DFT results

ScGdO<sub>2</sub> [#166], pressurized to 4 GPa
functional: MACE-MPA-0 (machine-learned potential)
minimum optical phonon frequency ω<sub>min</sub> at the Γ point (imaginary modes negative): 122.8 1/cm

ZnBaOSe [#156], constrained to the BaZnOTe lattice
functional: DFT-PBEsol
minimum optical phonon frequency ω<sub>min</sub> at the Γ point (imaginary modes negative): 63.69 1/cm

Mg4IrCuIn2 [P-6m2]
functional: DFT-PBEsol
minimum optical phonon frequency ω<sub>min</sub> at the Γ point (imaginary modes negative): 62.03 1/cm

Al<sub>4</sub>PtIr<sub>3</sub> [#47]
functional: DFT-PBEsol
minimum optical phonon frequency ω<sub>min</sub> at the Γ point (imaginary modes negative): 86.46 1/cm